## RbAuSeO2 (C2/c)
r²SCAN results
hole effective mass mh* harmonically averaged over directions: 2.220 m_e

## SrAuAs (P-6m2), on the lattice of SrAuP
r²SCAN results
average nearest-neighbor distance: 2.755 angstrom
mean bond length between the As site and its 3 nearest neighbours: 2.504 angstrom

## Ca2LaTaO6 (R-3), +0.8% biaxial strain in the (0001) plane
GGA-PBEsol results
softest optical mode frequency at q = 0 (negative if unstable): 117.4 cm^-1
average ε∞: 4.433
static refractive index n(0) averaged over directions: 2.106
birefringence Δn (ne − no): -0.012

## TaTiNbAu (P4mm, no. 99), lattice fixed to that of HfTiNbAu
r²SCAN results
remark: without LO-TO splitting
highest Γ-point phonon frequency: 237 cm^-1

## CdRh2Al (Fm-3m, no. 225), lattice fixed to that of CdRh2In
WC results
DOS within ~0.2 eV of EF: 0.388 states/eV per atom
⟨vF⟩: 5.901 10⁵ m/s

## SnMoS2Se2 (P-6m2, no. 187)
r²SCAN+rVV10 results
volume: 21.5 Å³/atom

## LiRuF6 (R-3, no. 148)
HSE results
remark: without LO-TO splitting
highest Γ-point phonon frequency: 690 cm^-1

## Hf2SiN (P6_3/mmc, no. 194)
SevenNet-0 (machine-learned potential) results
softest optical mode frequency at q = 0 (negative if unstable): 52.59 cm^-1